- monoclinic InGaAlN$_3$ (Cm, no. 8): DFT (LDA) electron effective mass m* 0.18 m_e
- triclinic RbCdYBr$_3$Cl$_3$ (P1, no. 1): DFT-r2SCAN electron effective mass m* 0.69 m_e
- rhombohedral CaCdSe$_2$ (R$\bar{3}$m, no. 166): MGGAC (remark: doubtful) electron effective mass m* 0.39 m_e
- ZrGeSiN4 (Imma): DFT-r2SCAN electron effective mass m* 0.40 m_e
- tetragonal Na$_3$AuI$_2$ (I4/mmm, no. 139): WC electron effective mass m* 0.62 m_e
- BeZnGeSiAs4 (I-4): DFT-HSE06 electron effective mass m* 0.31 m_e
- trigonal CsZnSbBr$_6$ (P312, no. 149): SCAN+rVV10 (remark: doubtful) electron effective mass m* 1.51 m_e
- monoclinic ordered Ba$_{0.5}$Sr$_{0.25}$Ca$_{0.25}$Se (P2/m, no. 10): DFT-PBEsol (remark: doubtful) electron effective mass m* 0.40 m_e
- orthorhombic ordered Sc$_2$Se$_{2.5}$S$_{0.5}$ (Fdd2, no. 43): DFT (LDA) (remark: doubtful) electron effective mass m* 0.35 m_e
- trigonal CsZnBiF$_6$ (P312, no. 149): DFT-r2SCAN electron effective mass m* 1.05 m_e
- tetragonal AuCu$_2$PSe$_4$ (I$\bar{4}$2m, no. 121): DFT-HSE06 electron effective mass m* 0.10 m_e
- rhombohedral ordered ScAsS$_{0.5}$Te$_{2.5}$ (R3m, no. 160): rVV10 (remark: doubtful) electron effective mass m* 0.26 m_e
- cubic magnesium hexafluorotitanate (Fm$\bar{3}$m, no. 225): HLE17 (remark: doubtful) electron effective mass m* 8.57 m_e
- cubic RbNaS (F$\bar{4}$3m, no. 216): DFT-PBEsol electron effective mass m* 0.31 m_e
- trigonal ZrHf$_2$S$_2$Se$_4$ (P3m1, no. 156): vdW-DF electron effective mass m* 0.72 m_e
- tetragonal B$_5$N$_4$Sb (I$\bar{4}$, no. 82): DFT-PBEsol (remark: doubtful) electron effective mass m* 0.33 m_e